First-principles data

- NiPt3Fe2 in P4/mmm, no. 123, (110)-oriented surface, 7.6 Å film: HSE electron work function 4.7 eV
- YZrZn2, (110) film, about 7 Å thick (on the ordered crystal's own axes): r²SCAN electron work function 3.7 eV
- Ga2Ta4C, (100) slab, about 7 Å thick (on the ordered crystal's own axes), with Nb for the outermost Ta: HSE electron work function 4.2 eV
- Al2RhNb, (110) slab, about 8 Å thick (on the ordered crystal's own axes), with Co for the outermost Al: HSE (remark: doubtful: the result may owe much to the strain of another method's geometry) electron work function 4.1 eV
- Al2Hf3, (100) slab, about 11 Å thick, with Sn for the outermost Al: GGA-PBEsol electron work function 4.0 eV
- Sn6Ru4Gd in I-42m, no. 121, (100)-oriented surface, 10.2 Å film: HISS electron work function 4.3 eV
- ZnCuBa2 in P63/mmc, no. 194, (10-10)-oriented surface, 11.6 Å film: HISS (remark: doubtful: the k-mesh, or the interpolation on it, may be too coarse) electron work function 2.6 eV
- Al2Sc in P6/mmm, no. 191, (11-20)-oriented surface, 6.7 Å film: r²SCAN electron work function 4.3 eV
- Rh3Pt in P4/mmm, (110) surface, 3.8 Å film: TASK electron work function 5.1 eV
- Al4NiPtIr2 in P4mm, no. 99, (110)-oriented surface, 6.2 Å film: r²SCAN+rVV10 electron work function 5.1 eV
- Ti4C2O in C2/m, no. 12, (001)-oriented surface, 9.2 Å film: optB88-vdW electron work function 4.2 eV
- Fe5Co4 in I4/mmm, (110) surface, 17.8 Å film: GGA-PBEsol electron work function 5.0 eV